## orthorhombic RbLi3BeO3 (Cmcm)
G₀W₀@r²SCAN results
computed excess of the least direct gap over the band gap by G0W0, before the exciton: 0.09 eV

## FeOCl-type TiNBr
G₀W₀@r²SCAN results
computed excess of the least direct gap over the band gap by G0W0, before the exciton: 0.00 eV